{"formula": "CH₃N adsorbed on the W(110) surface", "xc": "optB88-vdW//rev-vdW-DF2", "remark": "the same calculation in rev-vdW-DF2 missed its lab check", "formation energy (against CH4(g), NH3(g) and H2(g)) [eV]": -0.86}
{"formula": "interstitial F in amorphous In-Ga oxide (In:Ga = 1:1)", "case": "at a site where it rests at charge -1 as a fluoride ion, with F bonded to Ga at 1.99 Å, Ga at 2.07 Å, Fermi level at the conduction band minimum, against ½F2", "xc": "DD-PBE0", "remark": "a learned potential made the glass; not checked against measurements; one site in one model", "formation energy (charge -1) [eV]": -3.59}
{"formula": "cyclo[C(C(C)(CH₂))CCC(CH₂)CHCH] adsorbate on the (10-15) surface of ruthenium", "xc": "r2SCAN+rVV10//rev-vdW-DF2", "remark": "the same calculation in rev-vdW-DF2 missed its lab check", "formation energy (against CH4(g) and H2(g)) [eV]": 9.18}
{"formula": "SiHI* on Si-terminated C54-TiSi₂(111)", "xc": "optB88-vdW//rev-vdW-DF2", "remark": "the same calculation in rev-vdW-DF2 missed its lab check", "formation energy (against SiH4(g), HI(g) and H2(g)) [eV]": -1.34}
{"formula": "MoHCl₃ adsorbed on the Mo(110) surface", "xc": "rev-vdW-DF2", "remark": "this method missed its lab check; some starts fell apart, so it may be short-lived", "formation energy (against Mo(s), HCl(g) and H2(g)) [eV]": -5.03}
{"formula": "SiCl2N(CH3)2 adsorbed on Ru/Si-terminated CsCl-type RuSi(110)", "xc": "RPBE//rev-vdW-DF2", "remark": "the same calculation in rev-vdW-DF2 missed its lab check", "formation energy (against CH4(g), NH3(g), SiH4(g), HCl(g) and H2(g)) [eV]": 0.18}
{"formula": "F on O's site in amorphous In-Ga-Zn oxide (In:Ga:Zn = 4:1:1)", "case": "at an O site originally bonded to In at 2.12 Å, In at 2.15 Å, In at 2.17 Å, In at 2.20 Å, Fermi level at the conduction band minimum, against ½F2 and ½O2", "xc": "HSE06 (relaxed in HSE06)", "remark": "a learned potential made the glass; not checked against measurements; one site in one model", "formation energy (charge +1) [eV]": -0.93}
{"formula": "BF adsorbed on the Rh(111) surface", "xc": "r2SCAN+rVV10//rev-vdW-DF2", "remark": "the same calculation in rev-vdW-DF2 missed its lab check; the slab's lower magnetic state isn't used", "formation energy (against BH3(g), HF(g) and H2(g)) [eV]": -3.37}
{"formula": "interstitial O₂ in amorphous Ga-Zn-O (Ga:Zn = 5:1)", "case": "at a site beside a void where it rests at charge 0 as a triplet O2 molecule, with O bonded to no metal, and O bonded to no metal, Fermi level at the conduction band minimum, against O2 gas", "xc": "r²SCAN", "remark": "a learned potential made the glass; not checked against measurements, and a related check on crystals missed; without dispersion; one site in one model", "formation energy (charge 0) [eV]": 0.64, "formation energy (charge -1) [eV]": -0.04, "formation energy (charge -2) [eV]": -0.75}
{"formula": "chlorine substituting for oxygen in amorphous indium zinc oxide with In:Zn = 1:5", "case": "at an O site originally bonded to Zn at 1.96 Å, Zn at 1.98 Å, Zn at 2.00 Å, In at 2.23 Å, Fermi level at the conduction band minimum, against ½Cl2 and ½O2", "xc": "r²SCAN", "remark": "a learned potential made the glass; not checked against measurements; one site in one model; in a larger cell the conduction band may take its electrons; includes a lasting rearrangement of the glass", "formation energy (charge -1) [eV]": 4.62}
{"formula": "Ta(cyclo[CCHCHCHCH]) adsorbed on N-terminated ε-TaN(10-11)", "xc": "rev-vdW-DF2", "remark": "this method missed its lab check", "formation energy (against Ta(s), CH4(g) and H2(g)) [eV]": 4.45}
{"formula": "CH₃CNCH₃ on Al/Rh-terminated RhAl(110)", "xc": "r2SCAN+rVV10//rev-vdW-DF2", "remark": "the same calculation in rev-vdW-DF2 missed its lab check", "formation energy (against CH4(g), NH3(g) and H2(g)) [eV]": 2.60}